## SiO$_{2}$(101) (α-cristobalite, single SiOH: 4.9 nm⁻²), O atom (in C3H9HfO3; bonded to C and Hf; accepting an H bond from O; one of 3 alike) of the adsorbed product of the step O-H* + Hf(OMe)4 → O-Hf(OMe)3* + MeOH, adsorbed at an areal density of 0.61/nm²
r²SCAN+rVV10 results
remark: the product may have lower forms
bond length O-C: 1.42 Å
bond length O-Hf: 2.03 Å
hydrogen-bond length from H to its acceptor (accepted from O): 1.80 Å
height above the adsorbate-free surface's top heavy atom: 1.4 Å